We ran r²SCAN+rVV10 on Cs_i[0] in CoK2CsO2 in I4/mmm, #139 (30-atom simulation cell) and found that its total magnetic moment per cell is 9.018 Bohr magnetons and its largest single-site spin moment (m_max) is 1.782 Bohr magnetons.